{"formula": "VCoSi (vanadium cobalt silicide)", "sg": "Pnma", "case": "(100) face, 8.8 Å film", "xc": "GGA-PBEsol", "N(E) within ~0.2 eV of E_F [states/eV per atom]": 0.794}
{"formula": "cubic Ti2C", "case": "neutral C vacancy, 24-atom cell, C-rich", "xc": "PET-MAD-S 1.6 (machine-learned potential)", "formation energy E_f [eV]": 3.3}
{"formula": "MgZnSc3AlO8", "sg": "R3m", "xc": "rigid-ion Morse (force field)", "shear sound speed (polycrystalline) [km s⁻¹]": 4.362, "Debye temperature from elastic constants [K]": 646.5}
{"formula": "MgZnO2 (magnesium zinc oxide)", "sg": "R-3m", "case": "(11-20) face, 6.0 Å film", "xc": "GGA-PBE", "remark": "doubtful: it includes the strain energy of another functional's geometry", "specific surface energy [J/m^2]": 1.9}
{"formula": "Na2TaO3", "sg": "C2/m", "case": "Pb substituting for Na (site 2 of 3), 1 in 12", "xc": "r²SCAN", "total spin magnetic moment of the cell [Bohr magnetons]": 0.999, "maximum site-projected spin moment [Bohr magnetons]": 0.144}
{"formula": "TaNbW2Se8", "sg": "Pmm2", "xc": "GFN1-xTB (tight binding)", "N(E) within ~0.4 eV of E_F [states/eV per atom]": 0.469}
{"formula": "rock-salt SrS", "sg": "Fm-3m", "case": "P substituting for S, 1 in 27", "xc": "r2SCAN+D3(BJ)", "remark": "doubtful: it includes the strain energy of another functional's geometry", "ΔE_sub [eV]": 4.0}
{"formula": "Li", "sg": "Im-3m", "xc": "r2SCAN+D3(BJ)", "Poisson's ratio (Voigt–Reuss–Hill average)": 0.361, "expt.": "Poisson's ratio 0.362"}